With r2SCAN+rVV10, we obtain for Si2Cl6/GaAs(110), clean surface (non-dissociative adsorption, θ = 0.74 nm⁻²) (remark: at best metastable, as a reacted form is lower in r2SCAN+rVV10) a nearest nonbonded approach of adsorbate Cl to surface Ga of 3.07 angstrom, a maximum adsorption-induced Si–Si bond length change of 0.034 angstrom and a largest Si-Cl bond length change upon adsorption of 0.020 angstrom.